Calculated properties

amorphous InGaZnO4 of low density (4.75 g/cm³), O atom (bonded to 2 In and 2 Zn; 2.73 Å from the defect) at an O vacancy (charge +2; the missing O was bonded to 1 In, 1 Ga and 1 Zn; nearest metals Zn at 1.7 Å, In at 2.3 Å, Ga at 2.3 Å, Ga at 3.3 Å and Zn at 3.5 Å) by HSE06 on r²SCAN geometries (remark: such values missed their lab check; a learned potential made the glass) => nuclear quadrupole coupling constant C_Q of ¹⁷O 2.94 MHz